Simulation summary

Within transition-state theory on rev-vdW-DF2//r²SCAN+rVV10, the reaction HfCl4 → HfCl3* + Cl* at a full inhibitor layer of 1-octanethiol (bound by OctSH → C8H17S* + ½ H2; 5.7 per nm²), less one molecule per cell, on clean (0001) surface of ruthenium (at a gas pressure of 10 Pa, in a 1.57 nm² simulation cell) (remark: not checked against measurements; from a constrained structure, not a true saddle; the reference layer relaxed to a lower form; the top may be a constrained point on the way into the layer; with estimated vibrations) is found to have a log₁₀ of the net reaction rate per surface site (s⁻¹) at 150 °C, side reactions ignored of -15.7, a log₁₀ of the net reaction rate per surface site (s⁻¹) at 250 °C, side reactions ignored of -12.8 and a log₁₀ of the net reaction rate per surface site (s⁻¹) at 350 °C, side reactions ignored of -10.8.